Computed values

formula; space group; system; method; result
ordered Mg0.8Cd0.2Se; #82; -; r²SCAN+rVV10; ΔHf -1.30 eV/atom
Ni5Cu3; #166; -; r2SCAN meta-GGA; "calculated density 9.31 g/cm³; formation energy with respect to competing phases 49 meV per atom; atomisation energy per atom 4.32 eV/atom; N(EF) 0.90 per eV per atom"
Sr3IrO6; P21/c; -; r2SCAN meta-GGA; B0 115 GPa
ordered Hf1.5Ti0.5N; #12; -; r2SCAN meta-GGA; B0 196 GPa
LaPtO3; #57; -; r2SCAN meta-GGA; "modulus of rigidity 47 GPa; Young's modulus 123 GPa"
Hf2TcPd; #225; -; r2SCAN meta-GGA; "modulus of rigidity 67 GPa; Young's modulus 180 GPa"
Nb2ReMn3; P63/mmc; -; r2SCAN meta-GGA; calculated Eg 0.00 eV
YAgBi2; #129; (104)-oriented surface; r²SCAN+rVV10; work function Φ 4.03 eV